Task: estimate the r2SCAN+rVV10 result for Ag16PtIn15Te24Se8 [P1, No. 1].
Answer: enthalpy of formation -0.33 eV per atom

Task: estimate the r2SCAN+rVV10 result for a Sb2AsTe(01-12) slab [R-3m, No. 166].
Answer: specific surface energy 0.30 J m⁻²

Q: What does r2SCAN+rVV10 give for Hg3In [C222, No. 21]?
A: The enthalpy of formation is 0.00 eV per atom.

Q: What does r²SCAN give for a Cu7AuIn8Te16(101) slab [I-4, No. 82] (remark: may be polar)?
A: The specific surface energy is 0.40 J m⁻².

Q: What does r²SCAN give for an Y2Zr2N3(01-18) slab [R-3m, No. 166] (remark: on (01−18), next to Zr)?
A: The r²SCAN co-adsorption energy of adjacent H2 fragments is -2.13 eV.

Q: What does r2SCAN+rVV10 give for SrIBr [Pnma]?
A: The atomic volume is 33.0 A^3/atom.

Task: estimate the r²SCAN result for Sc2InS4 [C2/m, No. 12].
Answer: crystallographic density Dx 3.48 g cm⁻³, formation energy with respect to competing phases 61 meV/atom and atomization energy per atom 4.89 eV per atom

Q: What does r2SCAN+U give for Ni5(SeO3)4Br2 [P-1]?
A: The maximum local magnetic moment is 1.69 μ_B, the spontaneous magnetization is 0.00 T and the ferromagnetic stabilization energy relative to the lowest competing magnetic order is -9 meV per magnetic atom.